AM05 run on MgSiP2 (#33) finished: hole effective mass m_h* harmonically averaged over directions = 0.452 m₀